r2SCAN+SOC gives tetragonal Sn₈GeSi in #82 a V/N of 32 Å³ per atom.

LDA gives kesterite BeCu₂SnS₄ a heat of formation of -0.6 eV/atom.

SevenNet-0+D3(BJ) (machine-learned potential) predicts that trigonal HfSn₃S₃Se₅ in #156 (uniaxial [112̄0] strain of +1.5%) has an E_strained − E_unstrained of 1.258 meV atom⁻¹ and a uniaxial normal stress (compression negative) of 1.116 GPa.

MVS gives BaMgZnSe3 in Cmcm a harmonic mean of the directional hole effective masses of 0.576 m_0.

PBEsol predicts that hexagonal CsPbCO₃F in #187 (ε_biax = +1.5% in the (0001) plane) has an E_strained − E_unstrained of 1.909 meV atom⁻¹ and a half-trace of the in-plane stress tensor (compression negative) of 1.367 GPa.

r2SCAN predicts that tetragonal Pd₂InHf in #123 (keeping the Pd₂InAl lattice) has a minimum optical phonon frequency ω_min at the Γ point (imaginary modes negative) of 118.1 cm-1.

r2SCAN predicts that orthorhombic AlBN₂ in #26 has an a-axis lattice constant of 2.825 Å, a lattice parameter b of 5.003 Å, a lattice parameter c of 4.554 Å, a mass density of 3.396 g/cc, an average nearest-neighbor distance ⟨dNN⟩ of 1.659 Å and a min. B–1NN distance of 1.558 Å.

PBEsol predicts that trigonal Y₂Pt₃PdGa₂ in #156 has a C33 of 196.6 GPa, a C44 of 50.33 GPa, a Poisson's ratio from the Hill-averaged bulk and shear moduli of 0.348, a polycrystalline longitudinal sound velocity of 4.184 km/s, a transverse sound velocity vt of the polycrystalline aggregate of 2.018 km/s and an elastic Debye temperature θD of 256.6 K.

HSE06 predicts that orthorhombic Mg₂SnGeN₄ in #31 (uniaxial [100] strain of -0.5%) has a V/N of 13 Å³ per atom.

PET-OMat-S+D3(BJ) (machine-learned potential) predicts that CH4 in I-43m (at 1 GPa) has a minimum optical phonon frequency ω_min at the Γ point (imaginary modes negative) of 221.8 cm-1.

PET-OMat-S (machine-learned potential) predicts that tetragonal Cs₂MoF₅ in #123 (ε_biax = -0.75% in the (001) plane) (remark: not the ground state) has a minimum optical phonon frequency ω_min at the Γ point (imaginary modes negative) of 38.46 cm-1.

r2SCAN predicts that YInOSe2 in P4/nmm (remark: doubtful) has an electron band mass of 0.23 m_0.

HSE06 predicts that rhombohedral VTaC in #160 has a heat of formation of -0.5 eV/atom.

PBEsol+U+D3(BJ)-ATM predicts that cubic BeZn₃Te₄ in #215 has a V/N of 26 Å³ per atom.

HSE12 predicts that WTaNbRu3 in P4mm has a calculated energy band gap of 0.0 eV.

PBEsol gives monoclinic FrBrCl in #12 (at p = 1 GPa) a minimum optical phonon frequency ω_min at the Γ point (imaginary modes negative) of 18.56 cm-1, a mean high-frequency relative permittivity of 3.662 and an isotropically averaged refractive index n(λ → ∞) of 1.914.

PBEsol gives tetragonal HfZrTa₂Ge₂ in #107 (uniaxial [110] strain of +1%) a V/N of 18 Å³ per atom.

PBEsol predicts that triclinic Zr₃CuAu₂Ga₃Sn₃ in #2 (ε_biax = -3% in the (010) plane) (remark: without LO-TO splitting) has a top zone-centre optical mode of 243 cm-1.

SCAN+rVV10 gives orthorhombic InAl₂P₂Sb in #44 an electron band mass of 0.33 m_0.

LDA gives Cd4HgSe5 in R3m a calculated energy band gap of 0.0 eV.

optB86b-vdW gives cubic FeIr₇ in #225 (remark: not the ground state) a V/N of 14 Å³ per atom.

HSE06 gives tetragonal Sc₂YAlN₄ in #99 a calculated energy band gap of 1.0 eV.

r2SCAN gives tetragonal GeSi₃C₄ in #115 (uniaxial strain ∥ [001]: +3%, transverse dimensions constant) a calculated minimum direct band gap of 1.927 eV.

HSE03 gives trigonal PbMgSnS₃ in #156 a calculated minimum direct band gap of 0.755 eV.